DFT results

monoclinic Ge₂SbO₆ (space group #15) by DFT-r2SCAN => rigidity modulus 30.9 GPa, elastic modulus 78.9 GPa, Poisson ratio (ν) 0.28, density 4.78 g cm⁻³, bulk modulus B 58.5 GPa, AU 2.3
monoclinic Au₃Pd₄Fe₂ (space group #12) by DFT-r2SCAN => rigidity modulus 38.9 GPa, elastic modulus 108 GPa, Poisson ratio (ν) 0.39, density 13.6 g cm⁻³, bulk modulus B 168 GPa, AU 1.7
cubic YLa₆S₈ (space group #225) by r2SCAN+rVV10 => rigidity modulus 40.7 GPa, elastic modulus 104 GPa, Poisson ratio (ν) 0.27, density 4.93 g cm⁻³, bulk modulus B 75.7 GPa, AU 1.5
rhombohedral V₄Cu₃CaO₁₂ (space group #148) by r2SCAN+U => rigidity modulus 119 GPa, elastic modulus 305 GPa, Poisson ratio (ν) 0.28, density 5.37 g cm⁻³, bulk modulus B 226 GPa, AU 0.11
orthorhombic Pd₂YSi (space group #62) by DFT-r2SCAN => rigidity modulus 51.9 GPa, elastic modulus 138 GPa, Poisson ratio (ν) 0.33, density 7.82 g cm⁻³, bulk modulus B 135 GPa, AU 0.17
mullite-type Mn₂GdO₅ by r2SCAN+U => rigidity modulus 87.0 GPa, elastic modulus 223 GPa, Poisson ratio (ν) 0.28, density 6.43 g cm⁻³, bulk modulus B 167 GPa, AU 0.34; vs experiment: density = 6.46 g/cm³ (X-ray)
monoclinic NbO₂ (space group #14) by DFT-r2SCAN => rigidity modulus 87.2 GPa, elastic modulus 232 GPa, Poisson ratio (ν) 0.33, density 5.90 g cm⁻³, AU 0.30, B/G ratio 2.63; vs experiment: NbO2 (I41/a): density = 5.9 g/cm³ (X-ray); NbO2 (tetragonal, I41/a): shear modulus = 97.19 GPa (296 K, Hill average from single-crystal constants, ultrasonic pulse), Poisson's ratio = 0.318 (298 K, Hill average from single-crystal constants, ultrasonic pulse)
monoclinic Ga₂AuCa₈ (space group #12) by DFT-r2SCAN => rigidity modulus 17.3 GPa, elastic modulus 43.1 GPa, Poisson ratio (ν) 0.25, density 3.25 g cm⁻³, bulk modulus B 27.7 GPa, AU 0.78